W(CH₃)₃ on Si-terminated tetragonal WSi₂(112); rev-vdW-DF2 (remark: some starts fell apart, so it may be short-lived); nearest-neighbour W_ads–Si_surf distance: 2.49 Å; shortest W-W bond length at the adsorbate/surface interface: 2.51 Å; nearest-neighbour C_ads–Si_surf distance: 1.96 Å; longest tungsten-carbon bond length in the adsorbate: 2.60 Å; W–H bond length in the adsorbate: 2.14 Å